Simulation summary

1. InGaZnO4 (amorphous, quench rate = 270 K/ps), O atom (bonded to 1 In, 2 Ga and 1 Zn; to 1 In and 2 Ga without the defect; 3.92 Å from the defect) at an O vacancy holding one H (charge +1; as H on metal; the missing O was bonded to 1 In and 3 Zn; nearest metals Zn at 1.9 Å, Zn at 1.9 Å, Zn at 2.3 Å, In at 2.4 Å and Ga at 3.6 Å): HSE06 on r²SCAN geometries (remark: such values missed their lab check; a learned potential made the glass) quadrupole coupling C_Q of ¹⁷O 3.07 MHz
2. α-quartz SiO2 [P3221, No. 154], S substitutional on O (S_O), charge-state-specific ground-state geometry: HSE06 hybrid DFT (remark: not checked against measurements) lowest principal value of the elastic dipole (positive if it expands the crystal) (charge 0) 0.0 eV, middle principal value of the elastic dipole (positive if it expands the crystal) (charge 0) 2.9 eV, highest principal value of the elastic dipole (positive if it expands the crystal) (charge 0) 9.1 eV